DFT results

Calculations on a Zn atom (bonded to 5 O; 3.67 Å from the defect) at an O vacancy holding one H (charge +1; as H on metal; the missing O was bonded to 2 Ga and 1 Zn; nearest metals Zn at 1.9 Å, Ga at 1.9 Å, Ga at 1.9 Å, Ga at 3.2 Å and Ga at 3.4 Å) in amorphous 1:1:4 indium-gallium-zinc oxide with DFT-r2SCAN (remark: not checked against measurements; a learned potential made the glass; without the cell's charged background, about 0.2 eV higher per unit of positive charge; with the core hole its sign may differ) yield an initial-state Zn 1s binding-energy shift (relative to its element's mean in the defect-free film) of -0.41 eV and an initial-state Zn 1s binding-energy shift (relative to the same atom without the defect) of 0.04 eV.
Calculations on a Sn_Al center in zinc-blende aluminium antimonide (defect charge of +1) with DFT-HSE06 yield a distance from Sn to Sb (the 4 nearest Sb) of 2.80 Å and a stretching force constant between Sn and Sb (the 4 nearest Sb) of 5.9 eV/Å².
With PBE0-D3(BJ)/SMD//B3LYP-D4, we obtain for the aqueous cleavage of the Hf-O bond of Hf(OH)3-OZr(OH)3 (a cluster model of doped or mixed HfO2) by H2O2 (keeping its O-O bond) (plus 3 explicit H2O, etchant conc. 1 M, route beginning with attachment of the incoming group to the metal) (remark: this method missed its lab check; the change with temperature is unreliable; the metal has fewer neighbors than in many solids, so may react far more easily than its film; the metal may hold too few waters; ωB97M-V's barriers on metals are below measured ones; forms with a further bridge, which can be much lower, were left out) a log10 of the Eyring rate per bond in s⁻¹ (80 °C, 1 mol/L of etchant) of 5.3.
With harmonic transition-state theory on RPBE//rev-vdW-DF2, we obtain for bond scission in SiHI2* yielding SiHI* + I* on Si-terminated TiSi(210) (axes chosen so that b < c < a) (remark: a bond is so stretched that an adsorbate may be little more than its pieces; the path may not begin at the reactant's pose) a log10 of the forward rate constant in s⁻¹ (200 °C) of 11.8, a log10 of the forward rate constant in s⁻¹ (300 °C) of 12.0 and a log10 of the forward rate constant in s⁻¹ (400 °C) of 12.1.
Calculations on a C atom (bonded to 2 O and C, and to Rh of the surface) of intact adsorbed CF3COOH on bare (111)-oriented rhodium surface (surface coverage 1.01 nm⁻²) with RPBE ΔSCF on r2SCAN+rVV10 geometries (remark: its lab check passed, but had no case like this) yield a core-level C 1s binding energy (from the Fermi level, calibrated to one measured line) of 286.32 eV.
With r2SCAN ΔSCF, we obtain for V_O–V_O in indium gallium zinc oxide (InGaZnO4) (P2/m, monoclinic) (Ga and Zn ordered in rows, charge +2, on the O site with 1 Zn at 1.98 Å and 3 In at 2.15 to 2.17 Å, atom: In with 4 O at 2.16 to 2.30 Å, 2.0 Å from the defect) (remark: such values missed their lab check, which had only other elements) a core-level In 3d binding-energy shift (relative to the same site in the perfect crystal) of 0.59 eV, a core-level In 3d binding-energy shift (relative to the mean over In's sites in the perfect crystal) of 0.57 eV, an initial-state part of the In 3d shift (relative to the same site in the perfect crystal) of 1.16 eV and a final-state (screening) part of the In 3d shift (relative to the same site in the perfect crystal) of -0.57 eV.
Calculations on splitting of chemisorbed MoO2Cl into adsorbed MoOCl and an oxygen adatom on Si-terminated Mo3Si(110) with optB88-vdW//rev-vdW-DF2 (remark: the same calculation in rev-vdW-DF2 missed its lab check; the barrier may be far too high, as the path may not begin at the reactant's lowest pose) yield an activation barrier from the adsorbed reactant of 0.80 eV.
With transition-state theory with Eckart tunneling on PBE0-D3(BJ)//ωB97X-D3(BJ) (ωB97X-V for some structures), we obtain for the ligand-exchange pathway from WF6 + BH3 to WHF5 + BH2F in the gas phase (remark: not checked against measurements) a log10 of the rate constant in cm³ molecule⁻¹ s⁻¹ (100 °C, high-pressure limit) of -16.6, a log10 of the rate constant in cm³ molecule⁻¹ s⁻¹ (200 °C, high-pressure limit) of -15.8, a log10 of the rate constant in cm³ molecule⁻¹ s⁻¹ (300 °C, high-pressure limit) of -15.2 and a log10 of the rate constant in cm³ molecule⁻¹ s⁻¹ (400 °C, high-pressure limit) of -14.7.
Calculations on an oxygen vacancy close to the interface between amorphous Al2O3 and (-201) β-Ga2O3 (1.1 Å into the β-Ga2O3 from interface 1, total charge 0, reaction: the O vacancy + H2 → 2 H on its cations) with DFT-r2SCAN (remark: one path at one site in one model; not checked against measurements) yield an energy of the initial state relative to the neutral site alone and H2 in the gas of 2.44 eV, an energy of the transition state relative to the neutral site alone and H2 in the gas of 2.67 eV and an energy of the final state relative to the neutral site alone and H2 in the gas of 1.36 eV.
With ωB97M-V//ωB97X-D3(BJ), we obtain for ZnCl2(NH3)⁺ → ZnCl2⁺ + NH3 (gas phase) (remark: not checked against measurements) a dissociation energy at 0 K of 2.67 eV.
Calculations on the reaction MoOCl4 → MoOCl2* + Cl* + Cl* (in which further bonds part too, opening one of the surface's Si-O bonds) on dried non-crystalline SiO2 featuring exposed, strained Si sites and free OH groups at an areal density of 1.4 nm⁻² (surface cell area 1.45 nm², p = 10 Pa) with transition-state theory on rev-vdW-DF2//r2SCAN+rVV10 (remark: this method missed its lab check on sticking probabilities; a lower path may exist; one patch of a glass that a learned potential made; other bonds change too; the slab has a lower form; with estimated vibrations) yield a log10 of the net rate per site in s⁻¹, ignoring competing reactions (150 °C) of 4.2, a log10 of the net rate per site in s⁻¹, ignoring competing reactions (250 °C) of 4.0, a log10 of the net rate per site in s⁻¹, ignoring competing reactions (350 °C) of 3.7 and a log10 of the net rate per site in s⁻¹, ignoring competing reactions (450 °C) of 3.2.
With PBE0-D3(BJ)//ωB97X-D3(BJ), we obtain for gaseous GaMe(OMe)2 (name: dimethoxo(methyl)gallium) (remark: not checked against measurements) a vertical ionization energy of 9.33 eV, an adiabatic ionization energy (the cation is rearranged) of 8.41 eV, an adiabatic electron affinity of 0.34 eV and an anion vertical detachment energy of 1.44 eV.